DFT results

A gold dopant on a copper site in trigonal CoNiCuAl₂ intermetallic [P3m1, no. 156] (1-in-6 replacement) was studied in PBEsol, where its ΔE_sub equals -0.39 eV.
Within optB88-vdW, a lead dopant on an arsenic site in tetragonal Cu₃AsS₄ [I4̄2m, no. 121] (1-in-4 replacement) (remark: doubtful: it includes the strain energy of another functional's geometry) is found to have a ΔE_sub of -0.44 eV.
Within PBEsol, As substituting for N (site 2 of 4) in HfZr4CN4 [I4mm] (1 in 20) (remark: doubtful: two programs disagree under PBEsol) is found to have a ΔE_sub of 4.68 eV.
A carbon dopant on a boron site in trigonal lanthanum platinum zinc boride (La₃Pt₉ZnB₂) [P3̄m1, no. 164] (1-in-4 replacement) was studied in MACE-MPA-0 (machine-learned potential), where its ΔE_sub equals 2.48 eV.
A nitrogen dopant on an oxygen site (site 5 of 5) in triclinic U₃H₂O₁₀ [P1̄, no. 2] (1-in-20 replacement) was studied in PBEsol, where its ΔE_sub equals 5.30 eV.
A nitrogen dopant on a carbon site (next to 2 Nb and 2 Si) in monoclinic NbSi₂C₃ [Cm, no. 8] (1-in-15 replacement) was studied in HSE06, where its ΔE_sub equals -1.99 eV.
Within PBEsol, a copper dopant on a cobalt site (site 2 of 2) in trigonal calcium cobalt phosphide (CaCo₂P₂) [P3₂21, no. 154] (1-in-12 replacement) is found to have a ΔE_sub of 1.73 eV.
Within HSE06, a sulfur dopant on an arsenic site in tetragonal barium copper arsenide (BaCuAs) [I4₁md, no. 109] (1-in-10 replacement) is found to have a ΔE_sub of -0.32 eV.
A tantalum dopant on a scandium site (next to 2 C and 1 N) in monoclinic Sc₄CNSe₂ [P2/m, no. 10] (1-in-16 replacement) was studied in PBEsol, where its ΔE_sub equals 1.29 eV.
Within PET-OMat-S (machine-learned potential), a tin dopant on a phosphorus site (site 2 of 4) in orthorhombic Ga₆AlP₄As₃ [Imm2, no. 44] (1-in-8 replacement) is found to have a ΔE_sub of 1.72 eV.
A platinum dopant on a gold site (site 2 of 3) in orthorhombic Sr₂Au₄InSn₃ intermetallic [C222, no. 21] (1-in-12 replacement) was studied in mBEEF (remark: doubtful: it includes the strain energy of another functional's geometry), where its ΔE_sub equals -0.36 eV.
Within PBEsol, Si substituting for Ge (9-fold site) in Zr5Ge3 [Fmmm] (1 in 12) is found to have a ΔE_sub of -0.16 eV.
An arsenic dopant on a nitrogen site (next to 2 Si and 2 Sn) in rhombohedral Sn₃GeSi₂N₈ [R3m, no. 160] (1-in-16 replacement) was studied in OFR2 (remark: doubtful: it includes the strain energy of another functional's geometry), where its ΔE_sub equals 3.21 eV.
A germanium dopant on a tin site in cubic barium tin nitride (Ba₃SnN) [Pm3̄m, no. 221] (1-in-8 replacement) was studied in SevenNet-0 (machine-learned potential), where its ΔE_sub equals 0.72 eV.
A lead dopant on a tin site in trigonal NiCuSn₂ intermetallic [P3̄m1, no. 164] (1-in-18 replacement) was studied in BEEF-vdW (remark: doubtful: it includes the strain energy of another functional's geometry), where its ΔE_sub equals 0.59 eV.
Within r2SCAN+D3(BJ), a sulfur dopant on an oxygen site (site 5 of 6) in triclinic bismuth titanium oxide (Bi₂Ti₄O₁₁) [P1̄, no. 2] (1-in-22 replacement) (remark: doubtful: the cell isn't fully relaxed) is found to have a ΔE_sub of 4.17 eV.